Calculated properties

Within r²SCAN+rVV10, a polar orthorhombic Hf0.5Zr0.5O2(111) thin film (space group Pca2_1) with iridium (111) top and bottom electrodes shorted together (6 cation planes thick, ordered alloy, fcc Ir strained to fit the film, abrupt single-domain model, polarization counted from cubic fluorite, with 1/2 H added for each outermost cation at its top interface, polarized away from the top interface, planes counted from the interface that the polarization points away from) (remark: not checked against measurements) is found to have an out-of-plane polar off-centering of cations relative to anions in cation plane 1 of 0.15 Å, an out-of-plane polar off-centering of cations relative to anions in cation plane 2 of 0.18 Å, an out-of-plane polar off-centering of cations relative to anions in cation plane 3 of 0.17 Å, an out-of-plane polar off-centering of cations relative to anions in cation plane 4 of 0.17 Å, an out-of-plane polar off-centering of cations relative to anions in cation plane 5 of 0.17 Å and an out-of-plane polar off-centering of cations relative to anions in cation plane 6 of 0.23 Å.
Within r²SCAN+rVV10, antipolar o-ZrO2 (Pbca) with 3.12% of cation sites occupied by Ca and 3.12% by W (cell and ions relaxed to zero stress, single Zr30CaWO64 SQS cell) is found to have an effective coordination number of O of 3.4 and an average length of bonds to O of 2.138 Å.
Within r²SCAN-D4//ωB97X-D3(BJ), the ligand-exchange reaction SiH2(CH2CH3)(N(CH3)2) + Zn(C2H5)2 → SiH(CH2CH3)2(N(CH3)2) + ZnH(C2H5) in the gas phase (remark: not checked against measurements) is found to have an activation enthalpy ΔH‡ at 298 K for the singlet pathway from isolated reactants of 70.0 kJ/mol.
Within LAK on r²SCAN geometries, bulk Ge (Fd-3m) containing Zn_Ge defects at a site fraction of 1.56% (6.8×10²⁰ cm⁻³) (periodic charge-neutral doping, pristine r2SCAN lattice constants, SOC not included, using the L-valley conduction band edge) (remark: the same calculation in HSE06 missed its lab check) is found to have a calculated E_g(doped) − E_g(undoped), taken between host-like band edges of -0.136 eV.
the transition structure for the gas-phase insertion reaction between Sn(CH3)4 and SiF2 to give Sn(SiF2CH3)(CH3)3 (via the spin-singlet route) was studied in ωB97X-D3(BJ), where its abs(ν_imag) equals 324 cm^-1 and its Hirshfeld fragment charge (first reactant) equals 0.20 e.
A Ga atom (bonded to 4 O; 2.91 Å from the defect) at interstitial H (charge -1; as a hydroxyl; nearest metals Ga at 2.5 Å, Ga at 2.5 Å, Ga at 2.8 Å, Ga at 2.9 Å and Ga at 3.1 Å) in glassy Ga2O3 was studied in HSE06 on r²SCAN geometries (remark: such values missed their lab check; a learned potential made the glass; metals trap two of the electrons), where its C_Q (e²qQ/h) of ⁷¹Ga equals -17.2 MHz.
Within r²SCAN with a full core hole, an O atom (neighbours Ga at 2.03 Å (which has 5 O), In at 2.08 Å (4 O), In at 2.14 Å (6 O); 2.39 Å from the defect) at an O vacancy (charge +2; the missing O was bonded to 4 In; nearest metals In at 2.2 Å, In at 2.4 Å, In at 2.6 Å, In at 2.7 Å and In at 3.5 Å) in In-Ga-O in the amorphous phase (In:Ga at. ratio 2:1) (broadening = 1 eV, energy calibrated to expt. ZnO peak) (remark: not checked against measurements; a learned potential made the glass) is found to have an O K-edge absorption intensity at the top of peak 1 of 4 (as a cross section) of 0.87 Mb, a maximum cross-section σ_max of O K-edge absorption peak 2 of 4 of 0.73 Mb, a photoabsorption cross-section σ at the 3rd of 4 O K-edge peaks of 0.74 Mb and an absolute height of the 4th of 4 oxygen K-edge XAS peaks of 0.58 Mb.
Within a mean-field microkinetic model on RPBE//rev-vdW-DF2 (worse than guessing on published processes), thermal atomic layer deposition of MoSi2 from Mo(C6H6)2 followed by SiH4 and then H2 on the Mo/Si-terminated (110) surface of tetragonal MoSi2 (doses: 10 Pa for 2 s then 100 Pa for 10 s then 100 Pa for 10 s, with 5 s purges) (remark: this model missed its lab check; the model has no sink for the precursor's carbon, so any that stays limits growth; no growth of MoSi2; that may be false, as this functional puts deposition too far uphill) is found to have a net Mo gain per ALD cycle at a substrate temperature of 400 °C of 0.00 atoms/nm² and a net Si gain per ALD cycle at a substrate temperature of 400 °C of 0.00 atoms/nm².
Within RPBE//rev-vdW-DF2, BH2 adsorbed on Rh(111) precovered with 1.9 acac per nm² (1.57 nm² cell, acac: acetylacetonate) (remark: the same calculation in rev-vdW-DF2 missed its lab check on clean surfaces; the clean surface's cell may differ in width) is found to have a ΔE_ads relative to the clean surface (positive = weaker adsorption) of 0.19 eV.
Within PBEsol on r²SCAN geometries, vacancy-assisted Sn migration in IrAl [Pm-3m, No. 221] (substitutional on the Al site, paired with V_Al) (remark: the same calculation in r2SCAN missed its lab check; an upper bound) is found to have a diffusion activation energy at constant vacancy concentration of 1.78 eV.
platinum dialuminide [Fm-3m, No. 225] (fluorite lattice, [100] tensile loading under constant 8 GPa hydrostatic confinement, all other strains free to relax, stress and strain as increments from the hydrostatic preload) was studied in DFT (r2SCAN) (remark: past the first instability in r2SCAN), where its ε_trans along [010] at ε_axial = +55% equals -13.9 %, its ε_trans along [010] at ε_axial = +57.5% equals -14.2 %, its ε_trans along [010] at ε_axial = +60% equals -14.5 %, its ε_trans along [010] at ε_axial = +62.5% equals -14.9 % and its ε_trans along [010] at ε_axial = +65% equals -15.3 %.
An O atom (bonded to 2 Si at 1.62 to 1.65 Å with an angle of 134°; 3.0 Å from the defect's centre; 1.3 Å into the amorphous SiO2 from the interface) at a Si dangling bond (backed by three Si, a centre of the Pb family) with B in place of the Si (charge 0; 1.2 Å into the Si from the interface) in a stack of Si(001) with an overlayer of SiO2 (model 3) was studied in r²SCAN ΔSCF on HSE06 geometries (remark: atoms' shifts narrowly missed their lab check; one small model of the interface), where its O 1s chemical shift from the average binding energy in the bulk-like region of the amorphous SiO2 in the absence of the defect equals -0.84 eV.